DFT results

r²SCAN+rVV10 gives an unsupported 5-cation-layer (111) slab cleaved from ferroelectric o-Hf0.5Zr0.5O2 (Pca21) (polar along c, Hf and Zr ordered in alternate layers, after adsorption of 6 H2O on each face of the 45 Å² cell) (remark: not checked against measurements) a mean bond length of OH bound to 2 cations (at the polarization's positive face) of 2.17 Å, a mean Bader charge of OH bound to 2 cations (at the polarization's positive face) of -0.70 e, a mean bond length of OH bound to 3 cations (at the polarization's positive face) of 2.30 Å, a mean Bader charge of OH bound to 3 cations (at the polarization's positive face) of -0.70 e, a mean Bader charge of H2O bound to no cations (at the polarization's positive face) of -0.02 e and a mean bond length of H2O bound to 1 cation (at the polarization's positive face) of 2.40 Å. r²SCAN+rVV10 predicts that an m-ZrO2 (-111) slab in vacuum (P21/c, 5 cation layers) (double-sided H2O adsorption, 4 per side per 44 Å² cell) (remark: not checked against measurements) has a mean bond length of OH bound to 2 cations (at the surface) of 2.21 Å, a mean Bader charge of OH bound to 2 cations (at the surface) of -0.70 e, a mean Bader charge of H2O bound to no cations (at the surface) of -0.02 e, a mean bond length of H2O bound to 1 cation (at the surface) of 2.37 Å and a mean Bader charge of H2O bound to 1 cation (at the surface) of 0.00 e. r²SCAN+rVV10 gives an isolated slab with 6 metal-atom layers built from bulk P42/nmc HfO2 in the (101) orientation (indexing cell 3.6 Å × 3.6 Å × 5.2 Å, H2O uptake of 2 per 45 Å² per side) (remark: not checked against measurements; sensitive to the arrangement of H) a mean bond length of OH bound to 2 cations (at the face with the lower vacuum level) of 2.12 Å and a mean Bader charge of OH bound to 2 cations (at the face with the lower vacuum level) of -0.68 e. r²SCAN+rVV10 gives an unsupported MgO(110) film (NaCl structure, Fm-3m, 10 cation layers) (2×2 slab model with a 50 Å² cross section, 5 H2O added to each of its two faces) (remark: not checked against measurements) a mean bond length of OH bound to 2 cations (at the surface) of 1.99 Å, a mean Bader charge of OH bound to 2 cations (at the surface) of -0.82 e, a mean bond length of OH bound to 4 cations (at the surface) of 2.07 Å, a mean Bader charge of OH bound to 4 cations (at the surface) of -0.86 e and a mean Bader charge of H2O bound to no cations (at the surface) of -0.04 e. r²SCAN+rVV10 gives a free-standing fluorite (Fm-3m) CeO2(100) slab with 6 cation layers (double-sided H2O adsorption, 3 per side per 29 Å² cell) (remark: not checked against measurements; some molecules are loosely bound and turn easily; sensitive to the arrangement of H) a mean bond length of OH bound to 2 cations (at the face with the higher vacuum level) of 2.37 Å, a mean Bader charge of OH bound to 2 cations (at the face with the higher vacuum level) of -0.62 e and a mean Bader charge of H2O bound to no cations (at the face with the higher vacuum level) of -0.01 e.